Computed values

Q: What does r2SCAN+rVV10 give for Ti5Si4(101) on an AgI(110) substrate?
A: The d_min (film–substrate) is 2.54 Å and the dipole-induced potential shift at the interface is -0.0533 eV.

Q: What does r2SCAN+rVV10 give for Pm-3m PrMg(111) on P63/mmc Ru(0001)?
A: The work per unit area to separate the interface into two free surfaces is 3.09 J/m^2, the d_min (film–substrate) is 2.50 Å and the work function difference (PrMg minus Ru) is -2.72 eV.

Task: estimate the r2SCAN+rVV10 with HSE06 band edges result for the Ni2Si(101)/WS2(0001) interface (remark: this method failed a lab check: a barrier's change between two metals on one substrate).
Answer: n-SBH 0.648 eV and p-SBH 0.856 eV

Task: estimate the r2SCAN+rVV10 result for I4/mcm TlInSe2(211) on Cmce BaB2Se6(001).
Answer: work per unit area to separate the interface into two free surfaces 0.338 J/m^2, d_min (film–substrate) 2.85 Å and dipole-induced potential shift at the interface -0.0149 eV

Q: What does r2SCAN give for hexagonal LuNiAl in P-62m?
A: The shear modulus G is 38 GPa and the modulus of elasticity is 101 GPa.

Task: estimate the r2SCAN+rVV10 result for a MgCl2/SbI3 heterobilayer.
Answer: adhesion energy 8.39 meV/Å^2, vertical distance between the layers 3.63 Å and interface dipole (ID) -0.0476 eV

Task: estimate the r2SCAN+rVV10 result for TbAs(100) on a TaSb2(20-1) substrate.
Answer: work per unit area to separate the interface into two free surfaces 0.805 J/m^2, d_min (film–substrate) 2.75 Å and work function difference (TbAs minus TaSb2) -0.909 eV

Q: What does r2SCAN+rVV10 with HSE06 band edges give for a HfS2/InSe heterobilayer (remark: this method failed a lab check: barrier for holes)?
A: The VBO (InSe relative to HfS2) is 0.395 eV.

Q: What does r2SCAN give for a (111)-oriented tetragonal TiCuGeAs surface in P4/nmm?
A: The γ_surf is 1.2 J/m^2.

Q: What does r2SCAN+rVV10 give for Im-3m Ta(110) on Pnma SrHfO3(010), fit 3?
A: The d_min (film–substrate) is 2.03 Å and the dipole-induced potential shift at the interface is 2.27 eV.

Task: estimate the r2SCAN+rVV10 with HSE06 band edges result for the NiMnSb(110)/RbH(100) interface, coincidence cell 3 (remark: this method failed a lab check: a barrier's change between two metals on one substrate).
Answer: n-SBH 1.11 eV and p-SBH 2.79 eV

Task: estimate the r2SCAN result for Ge(110) covered by Ir.
Answer: interfacial energy per unit area (γ_int) 0.480 J/m^2